the study of adsorption in BEEF-vdW (on RPBE's structures) run on Li₂BaIn (001) surface (space group No. 59) finished: BEEF-vdW uncertainty in the adsorption energy of COOH = 0.39 eV, BEEF-vdW ensemble uncertainty in the adsorption energy difference between COOH and HCOO = 0.14 eV, BEEF-vdW uncertainty in the adsorption energy of HCOO = 0.31 eV
the study of adsorption in BEEF-vdW (on RPBE's structures) run on LaCu (space group Pnma), (101) surface finished: BEEF-vdW uncertainty in the adsorption energy of COOH = 0.33 eV, BEEF-vdW ensemble uncertainty in the adsorption energy difference between COOH and HCOO = 0.23 eV, BEEF-vdW uncertainty in the adsorption energy of HCOO = 0.35 eV